When a Hf atom (in Cl3Hf; bonded to 3 Cl, and to 3 O of the surface) of reacted HfCl4 (split into Cl3Hf (on O and Y) and Cl (on Y)) on pristine bixbyite-type Y2O3(111) (adsorption density 0.52 nm⁻²) is calculated with r²SCAN+rVV10 (remark: other products may be lower), the Hf-Cl bond length (min) is 2.37 Å, the maximum Hf–Cl bond length is 2.73 Å, the d_min(Hf_ads–O_surf) is 2.03 Å, the Hf-O bond length to surface (max) is 2.15 Å and the height along the surface normal, measured from the adsorbate-free slab's topmost heavy atom is 1.0 Å.